| formula | space group | case | theory | result |
|---|---|---|---|---|
| Co3Ni2Si5 | P4/mmm | - | r2SCAN | mean atomic volume 10.7 A^3/atom |
| Zr2FeIn | P4/mmm | - | AM05 | average DOS within approximately ±0.2 eV of the Fermi level 0.801 states/eV per atom; mean magnitude of the group velocity on the Fermi surface 2.945 10⁵ m/s; spin polarisation in the vicinity of the Fermi level 26.95 %; maximum spin magnetic moment on a single atom 1.011 Bohr magnetons |
| FeSn₈ | P-62m, No. 189 | - | AM05 | enthalpy of formation 0.01 eV per atom |
| CuPtNi₂Al₂ | Amm2, No. 38 | +0.8% [001] uniaxial strain | r2SCAN+rVV10 | mean atomic volume 12.4 A^3/atom |